Simulation summary

tin lead germanide Sn₄PbGe₃ (#6), +1.5% shear deformation between [010] and [001] by LAK -> density of states within about 0.2 eV of the Fermi level 0.049 states/eV per atom
lead bismuth vanadium oxide Pb₂BiVO₆ (#123) by DFT (PBEsol) (remark: not the ground state) -> lattice constant a 4.159 Å, lattice constant c 8.118 Å, density 9.108 g/cm³, mean distance to the nearest neighbour 2.118 Å
D022 TiAl3 (I4/mmm) by PW91 -> calculated band gap 0.0 eV [experiment: TiAl3 (phase not stated): band gap 0 eV (metallic, no gap)]
Nb-Ru-Al compound Nb₃Ru₂Al₃ (#25) by DFT (PBE) -> density of states within about 0.2 eV of the Fermi level 0.597 states/eV per atom